{"compound": "Ca2NiIrO6", "space_group": "P21/c", "method": "r2SCAN+U", "Ni-projected spin moment magnitude from a calculation with spin-orbit coupling [μ_B]": 1.66, "Ir-projected spin moment magnitude from a calculation with spin-orbit coupling [μ_B]": 1.04, "O-projected spin moment magnitude from a calculation with spin-orbit coupling [μ_B]": 0.17}
{"compound": "CeRhTe", "space_group": "F-43m", "method": "DFT (r2SCAN)", "Ce-projected spin moment magnitude from a calculation with spin-orbit coupling [μ_B]": 0.93, "net spin magnetic moment including spin–orbit interaction [μB per formula unit]": 0.99}
{"compound": "Ba3Ru2TaO9", "space_group": "P63/mmc", "method": "DFT (r2SCAN)", "Ru-projected spin moment magnitude from a calculation with spin-orbit coupling [μ_B]": 0.26, "net spin magnetic moment including spin–orbit interaction [μB per formula unit]": 1.00}
{"compound": "Li5US5", "space_group": "C2/m", "method": "DFT (r2SCAN)", "U-projected spin moment magnitude from a calculation with spin-orbit coupling [μ_B]": 1.08}
{"compound": "CsAg2PuBr6", "space_group": "P-1", "method": "r2SCAN+U", "Pu-projected spin moment magnitude from a calculation with spin-orbit coupling [μ_B]": 4.65, "net spin magnetic moment including spin–orbit interaction [μB per formula unit]": 4.85}
{"compound": "Ra2CeReO6", "space_group": "Fm-3m", "method": "r2SCAN+U", "Ce-projected spin moment magnitude from a calculation with spin-orbit coupling [μ_B]": 0.16, "Re-projected spin moment magnitude from a calculation with spin-orbit coupling [μ_B]": 1.20}
{"compound": "KYPuCl6", "space_group": "P-31c", "method": "r2SCAN+rVV10", "Pu-projected spin moment magnitude from a calculation with spin-orbit coupling [μ_B]": 5.19, "net spin magnetic moment including spin–orbit interaction [μB per formula unit]": 5.86}
{"compound": "Fe3Pt2", "space_group": "Fdd2", "method": "DFT (r2SCAN)", "Fe-projected spin moment magnitude from a calculation with spin-orbit coupling [μ_B]": 3.18, "Pt-projected spin moment magnitude from a calculation with spin-orbit coupling [μ_B]": 0.43, "net spin magnetic moment including spin–orbit interaction [μB per formula unit]": 10.06}